Simulation summary

| Formula | Symmetry | Functional | Average volume per atom [Å^3/atom] |
|---|---|---|---|
| MgSc2Se4 | I-4 | PET-OMat-S+D3(BJ) (machine-learned potential) | 28.0 |